Simulation summary

A Li-for-Cu substitution (Li_Cu) in Ba3Au4Cu2 in C2/m (substitution level 1/6) was studied in r²SCAN, where its lattice constant a equals 11.90 Å, its lattice constant b equals 4.652 Å, its lattice constant c equals 9.204 Å, its mean distance from the doped site to its 3 nearest neighbours equals 2.621 Å and its change in volume per atom equals 0.733 %.
Within HSE12, a (001) film of TaNb2 (≈10-Å-thick layer) is found to have a work function of 3.70 eV.
A Fe-for-Al substitution (Fe_Al) in L12 TiAl3 in Pm-3m (substitution level 1/24) was studied in r²SCAN+rVV10 (remark: doubtful), where its net spin moment of the cell equals 1.922 μB.
Within GGA-PBEsol, MgLaPd2Al in P4/nmm (remark: without LO-TO splitting) is found to have a highest zone-center phonon frequency of 312 cm-1.
A Bi-for-Mo substitution (Bi_Mo) in W2MoTe6 in P-6m2 (substitution level 1/4) was studied in r²SCAN (remark: doubtful: the moment doesn't fit the electron count, so bands are partly filled on this k-mesh), where its net spin moment of the cell equals 2.554 μB and its largest spin moment on one atom equals 0.473 μB.
Within HSE, a Ra-for-Rb substitution (Ra_Rb) in RbHS in R3m (substitution level 1/12) (remark: doubtful: it includes the strain energy of another functional's geometry) is found to have a substitution energy of 0.86 eV.
Within GGA-PBEsol, a Cr-for-In substitution (Cr_In) in Pd3In in Pm-3m (substitution level 1/8) (remark: doubtful) is found to have a net spin moment of the cell of 1.72 μB.
A Ge-for-Ta substitution (Ge_Ta) in hexagonal Ta2N in P-31m (16.7% Ge-doped) was studied in GGA-PBEsol, where its density of states within about 0.4 eV of the Fermi level equals 0.375 states/eV per atom.
Within r²SCAN, a (110) film of Au3Sn2Sb (ca. 13 Å thick, in the ordered crystal's own setting, outermost Sn sites occupied by Ge) is found to have a work function of 4.70 eV.
Within r²SCAN, the neutral Al vacancy (V_Al) (site 4 of 4) in Ni3Al8 in C2/m (33-site supercell) is found to have a density of states within about 0.4 eV of the Fermi level of 0.441 states/eV per atom.
Neutral interstitial Ca (Ca_i) in CaIn2Ga2 in I4/mmm (25-site supercell) was studied in r²SCAN, where its density of states within about 0.4 eV of the Fermi level equals 0.365 states/eV per atom.
Ti2Co in Fd-3m was studied in LDA (remark: doubtful: it includes the strain energy of another functional's geometry), where its formation energy equals -0.31 eV/atom.